| compound | symmetry | system | functional | remark | result |
|---|---|---|---|---|---|
| FeCr2Se4 (iron chromium selenide) | C2/m, no. 12 | (110) surface, 17.0 Å slab | DFT (PBEsol) | - | net magnetic moment 1.0 μB/atom |
| Pd3AuBi2Sb6 (palladium gold bismuth antimonide) | R-3, no. 148 | neutral Bi-on-Au antisite defect (Bi_Au), 48 atoms per supercell | HSE06 hybrid DFT | - | density of states within about 0.4 eV of the Fermi level 0.357 states/eV per atom |
| FeNi5 intermetallic | Cmmm, no. 65 | (010) surface, 5.2 Å slab | DFT-LDA | - | work function 4.6 eV |
| LiMg3Rh4Zn4 | Cm | - | DFT (PBEsol) | - | density of states within about 0.4 eV of the Fermi level 0.341 states/eV per atom; energy of mixing from MgRhZn and LiRhZn in the Amm2 structure 11.26 meV/atom |
| B4PAs2Sb (11-20) surface | R3m, no. 160 | 6.8 Å slab | DFT (PBEsol) | - | ionization energy 5.2 eV |
| InSb2S4F | C2/m, no. 12 | - | r²SCAN+D3(BJ) | - | volume 23 Å³/atom |
| Ga4Al4P7As | R3m | neutral Al-on-Ga antisite (site 3 of 4), 48-atom cell, from the pure elements | HSE06 hybrid DFT | doubtful: it includes the strain energy of another functional's geometry | formation energy -0.4 eV |
| SnBiSbTe4 | P2/m | sheet, 1 layer | HISS | - | computed band gap 1.1 eV |